Calculated properties

Task: estimate the B2GP-PLYP-D3(BJ)//ωB97X-D3(BJ) result for the gas-phase dissociation Fe(acac) → Fe + acac (acac: acetylacetonato) (remark: not checked against measurements; a ground state's spin is unsure).
Answer: bond dissociation energy at 0 K 3.46 eV

Q: What does r²SCAN-D4//ωB97X-D3(BJ) give for the gas-phase bond fission of GaF$_{2}$Br yielding GaFBr + F (remark: not checked against measurements)?
A: The bond dissociation energy at 0 K is 5.05 eV.

Q: What does CCSD(T)//ωB97X-D3(BJ) give for the reaction Be(OH)$_{2}$(g) → Be(OH)(g) + OH(g) (remark: not checked against measurements)?
A: The bond dissociation energy at 0 K is 5.98 eV.

Task: estimate the PBE0-D3(BJ)//ωB97X-D3(BJ) result for the gas-phase bond fission of GeOBr$_{2}$ yielding GeBr$_{2}$ + O (remark: not checked against measurements).
Answer: bond dissociation energy at 0 K 3.26 eV